Calculations on gallium on the magnesium site (Ga_Mg) in ordered Mg0.25Zn0.75Se (space group P-43m) (atomically ordered alloy) with r²SCAN yield a gallium Bader net charge at a total defect charge of +1 of 1.11 e.
Calculations on a top Ga atom (originally bonded to 3 O) carrying 3 SCH3 (the surface has 3 H on its O atoms) on clean β-Ga2O3(010) (surface area of 1.37 nm² per cell) with r2SCAN+rVV10 (remark: a state may be metastable; the surface is metastable, as it has a lower form) yield a Bader charge on Ga of 1.62 e, a total Bader charge on the ligands of -1.22 e, an outward movement of the Ga atom of 0.70 Å, a shortest Ga–surface bond length of 1.87 Å and a number of surface atoms still bonded to the Ga atom of 2.
With r2SCAN+rVV10, we obtain for a top Ga atom (originally bonded to 3 N and 2 Cl) carrying 1 I (the surface has 1 Cl fewer) on GaN(0001), with three Cl for every four top Ga atoms (1.05 nm² cell) (remark: the polar slab has an unscreened field) a Bader charge on Ga of 1.56 e, an outward movement of the Ga atom of -0.04 Å, a shortest Ga–surface bond length of 1.94 Å and a number of surface atoms still bonded to the Ga atom of 3.
Calculations on substitutional Ga at the B site with an adjacent H adatom in a freestanding h-BN monolayer with HSE (remark: such sites, shapes and spins missed their lab check) yield a Bader net charge on gallium in charge state -1 of 1.60 e, a nearest-neighbor H–Ga distance in charge state -1 of 1.56 Å and a Bader net charge on hydrogen in charge state -1 of -0.44 e.